Simulation summary

PET-OMat-S+D3(BJ) (machine-learned potential) run on Mg4SSe3 [Pmm2] finished: E_f = -1.3 eV atom⁻¹
PBEsol run on Al₃In₄AgBa₂ [P-4m2] finished: E_f = -0.3 eV atom⁻¹
PBEsol run on VAu₂BaSe₄ [I222], in the ferromagnetic phase finished: E_f = -0.7 eV atom⁻¹
PET-MAD-S 1.6 (machine-learned potential) run on Sn₃Zn₃Se₂Te₄ [C2/m] (remark: doubtful: it relaxed to a cell whose proportions differ from the given one's by over 8%) finished: E_f = -0.3 eV atom⁻¹